Simulation summary

Hg₂TeI₂ in I4̄2d was studied in hybrid DFT (HSE06), where its calculated least direct gap equals 0.90 eV and its calculated band gap with spin-orbit coupling equals 0.67 eV.
Within hybrid DFT (HSE06), Fe₅Ta₃O₁₅ in C2/c is found to have a calculated least direct gap of 3.33 eV.
Within r2SCAN+rVV10, LaBiZnO₄ in Pca2₁ is found to have a calculated least direct gap of 2.69 eV.
Na₂CoAlO₄ in P2/m was studied in r2SCANh, where its calculated least direct gap equals 3.43 eV, its density equals 4.40 g/cm³ and its energy above competing phases equals 11 meV/atom.
Within hybrid DFT (HSE06), TlMg₂OsO₆ in R3 is found to have a calculated least direct gap of 2.27 eV, a density of 7.92 g/cm³ and an energy above competing phases of 21 meV/atom.
Within r2SCAN+rVV10, TcClF₃ in I4mm is found to have a calculated least direct gap of 0.64 eV.
Zn₁₁Fe₂O₁₄ in P2/m was studied in r2SCAN+U, where its calculated least direct gap equals 1.54 eV.
GaGeSb in Imm2 was studied in r2SCAN+rVV10, where its calculated least direct gap equals 0.21 eV.
Within r2SCAN+U+rVV10, CoHfSnO6 in P-31c is found to have a calculated least direct gap of 1.42 eV.
Rb10MnGa3Al6O20(OH)4 in P1 was studied in hybrid DFT (HSE06), where its calculated least direct gap equals 1.55 eV and its calculated band gap with spin-orbit coupling equals 1.52 eV.
Within HSEsol, CsNa3TiSe4 in P-43m is found to have a calculated least direct gap of 3.48 eV, a calculated band gap with spin-orbit coupling of 3.23 eV, a density of 2.82 g/cm³ and an energy above competing phases of 11 meV/atom.
Mg₃SeS₂ in Cc was studied in hybrid DFT (HSE06), where its calculated least direct gap equals 4.08 eV.
Within r2SCAN+U+rVV10, Cu₃Si₄O₁₀(OH)₂·H₂O in P1 is found to have a calculated least direct gap of 2.32 eV.
Within DFT (r2SCAN), La₂Mg₃N₄ in P2₁/m is found to have a calculated least direct gap of 0.77 eV.
Ca₃TiO₅ in Pnma was studied in DFT (r2SCAN), where its calculated least direct gap equals 3.30 eV.
SrIrO₄ in P2₁/c was studied in hybrid DFT (HSE06), where its calculated least direct gap equals 2.07 eV.
Within r2SCAN+rVV10, PmP2O6Br in P21/c (remark: 4f levels left out) is found to have a calculated least direct gap of 5.60 eV.
SrTeF₆ in P4/nmm was studied in DFT (r2SCAN), where its calculated least direct gap equals 5.89 eV.
wurtzite AgBr in P6₃mc was studied in hybrid DFT (HSE06), where its calculated least direct gap equals 2.45 eV. Experiment gives AgBr (phase not stated) a smallest direct gap of 4.44 eV (4.2 K, exciton peak plus binding energy, optical absorption).
Within r2SCAN+U, infinite-layer SrFeO₂ is found to have a calculated least direct gap of 1.82 eV.
Within hybrid DFT (HSE06), MgOs₂O₆ in P4₂/mnm is found to have a calculated least direct gap of 1.54 eV.
Ba₂C₃ in C2/m was studied in hybrid DFT (HSE06), where its calculated least direct gap equals 1.71 eV.
Fr₂KSb in F4̄3m was studied in hybrid DFT (HSE06), where its calculated least direct gap equals 1.20 eV.
CaMnO(SeO₃) in P1 was studied in r2SCAN+U, where its calculated least direct gap equals 1.22 eV.